| compound | symmetry | measured | theory | result |
|---|---|---|---|---|
| M'-lutetium tantalate | - | LuTaO4 (phase not stated): density 9.75 g/cm³ | DFT (r2SCAN) | crystal density 9.74 g/cm³; formation energy ΔEcp relative to the most competing phases -63 meV atom⁻¹; E_coh 7.43 eV/atom |
| monoclinic Rb2Te3Zr | P21/c, No. 14 | - | r²SCAN+rVV10 | crystal density 4.67 g/cm³; formation energy ΔEcp relative to the most competing phases -28 meV atom⁻¹; E_coh 3.73 eV/atom |
| trigonal potassium aluminum sulfate | P-3m1, No. 164 | KAl(SO4)2 (anhydrous alum, trigonal P321): density 2.796 g/cm³ | DFT (r2SCAN) | crystal density 2.64 g/cm³; formation energy ΔEcp relative to the most competing phases 38 meV atom⁻¹; E_coh 4.75 eV/atom |
| orthorhombic scandium disilicide | Cmcm, No. 63 | - | DFT (r2SCAN) | crystal density 3.32 g/cm³; formation energy ΔEcp relative to the most competing phases 73 meV atom⁻¹; E_coh 4.96 eV/atom; DOS at the Fermi level 0.35 per eV per atom |
| hexagonal O5SrZn4 | P63mc, No. 186 | - | DFT (r2SCAN) | crystal density 5.34 g/cm³; formation energy ΔEcp relative to the most competing phases 159 meV atom⁻¹; E_coh 3.94 eV/atom |
| HfVGa | Imma | - | r²SCAN+rVV10 | crystal density 9.92 g/cm³; formation energy ΔEcp relative to the most competing phases 40 meV atom⁻¹; E_coh 5.29 eV/atom; DOS at the Fermi level 0.60 per eV per atom |
| rhombohedral Al17La2 | R-3m, No. 166 | - | DFT (PBEsol) | crystal density 3.52 g/cm³; formation energy ΔEcp relative to the most competing phases 29 meV atom⁻¹; DOS at the Fermi level 0.51 per eV per atom |
| monoclinic bis(pentafluorophenyl) telluride | P21, No. 4 | - | DFT (r2SCAN) | crystal density 2.36 g/cm³; formation energy ΔEcp relative to the most competing phases 409 meV atom⁻¹; E_coh 5.18 eV/atom |